Formula  Symmetry  Case  Functional  DOS within ~0.4 eV of E_F [states/eV per atom]
WNi2  P6/mmm  neutral W vacancy, 36-atom cell  HSE06  0.642